Computed values

Compound, Symmetry, Method, "Resistivity times mean free path, ρλ (in the basal plane) [10⁻¹⁶ Ω m²]", "Resistivity times mean free path, ρλ (along c) [10⁻¹⁶ Ω m²]"
tetragonal Nb₂W, I4/mmm, PBEsol, 5.417, 6.865
tetragonal Pt₃Cu, P4/mmm, r2SCAN, 4.762, 6.375